Sc$_2$MnFeCGe$_2$ (No. 8), (010) slab, 9.2-Å-thick slab | GGA-PBEsol | mean distance to the nearest neighbour: 2.081 Å | distance between the film's outermost nuclei: 7.790 Å | shortest distance between two atoms: 1.752 Å
Au2InSn (R3m), (11-20) surface, 5.9 Å film | PET-OMat-S (machine-learned potential) | surface energy: 0.48 J/m²
WMoCr (No. 156), (11$\bar{2}$0) slab, 8.6-Å-thick slab | GGA-PBEsol | surface energy: 3.34 J/m²
FeCo$_2$Ge (No. 225) | BEEF-vdW | density of states within about 0.4 eV of the Fermi level: 1.105 states/eV per atom | spin polarisation near the Fermi level: -69.33 % | largest spin moment on one atom: 2.782 μB | magnetocrystalline anisotropy (positive for an easy axis): 0.000 meV/atom | magnetocrystalline anisotropy per volume (positive for an easy axis): 0.000 MJ/m³ | orbital moment of the most magnetic element: 0.072 μB
Ag$_2$Cu$_3$ (No. 166), (10$\bar{1}$1) slab, 9.4-Å-thick slab | vdW-DF-cx (remark: doubtful: it includes the strain energy of another functional's geometry) | surface energy: 1.57 J/m²
LuIrAl (No. 189), tin-on-aluminum substitution, Sn doping level: 11.1% | HSE | density of states within about 0.4 eV of the Fermi level: 0.394 states/eV per atom
La3Pd2CuIn3 (P-62m) | PET-OMAD-S (machine-learned potential) | lowest optical phonon at the zone centre (negative if imaginary): 71.84 cm⁻¹
Mg3La, (0001) film, about 8 Å thick, with Sc for the outermost La | SCAN+rVV10 | calculated band gap: 0.00 eV
NaAg$_3$S$_2$ (No. 227), copper-on-silver substitution, 1/12 substitution | MACE-MPA-0 (machine-learned potential) | substitution energy: -0.12 eV
TiW$_3$ (No. 225), (110) slab, 11.1-Å-thick slab | HSE (remark: doubtful: it includes the strain energy of another functional's geometry) | surface energy: 3.18 J/m²
Co2PdNi (I-4m2) | PET-OMat-S (machine-learned potential) (remark: without LO-TO splitting) | top optical phonon: 244 cm⁻¹
In$_7$NP$_6$ (No. 44), neutral indium vacancy (site 4 of 4), 28-atom supercell | r²SCAN | mean outward shift of the defect site's first shell of neighbours: -0.129 Å | largest shift of a host atom: 0.678 Å